First-principles data

Formula & Case & Theory & Remark & Result \\
\hline
atomic Br adsorbed on Si(111), with one H on each top Si atom & coverage 0.87 per nm² & r2SCAN+rVV10 & - & minimum Br-Si distance between adsorbate Br and surface Si 2.30 Å \\
HBr on the bare 4H-SiC(11$\bar{2}$0) surface & coverage 0.93 per nm², intact & r2SCAN+rVV10 & at best metastable, as a reacted form is lower in r2SCAN+rVV10 & minimum Br-Si distance between adsorbate Br and surface Si 2.58 Å; largest Br-H bond length change, adsorbed minus free molecule 0.024 Å \\